Crystal & Symmetry & Case & Theory & Result \\
\hline
WSe$_3$ (tungsten triselenide) & C2/m & - & DFT-r2SCAN & density of electronic states g(E) within roughly 0.4 eV on either side of the Fermi level 0.527 states/eV per atom \\
Cu$_3$V$_2$Sb$_4$ & P6$_3$/mmc & -2.25% [1-100] uniaxial strain, lateral dimensions fixed & DFT-PBEsol & density of electronic states g(E) within roughly 0.4 eV on either side of the Fermi level 0.445 states/eV per atom; strain energy per atom 6.440 meV per atom; σ$_{uniaxial}$ (tensile > 0) -5.011 GPa \\